{"formula": "SiC", "sg": "P63mc", "case": "Sc_Si at the C-core 90° Shockley partial in the basal plane, 4H polytype, Burgers vector 1/3⟨1-100⟩, line along ⟨11-20⟩, glide plane (0001), core structure: glide set, with the double-period reconstruction, one defect per 12.3 Å of line", "xc": "r²SCAN", "distance from Sc to its nearest atom (at the core, charge -1) [Å]": 2.13, "Löwdin charge of Sc (at the core, charge -1) [e]": 1.12, "distance of its best site from the core's centre (charge -1) [Å]": 3.5, "excess Voronoi volume of its best site in the clean core (charge -1) [%]": 6.5}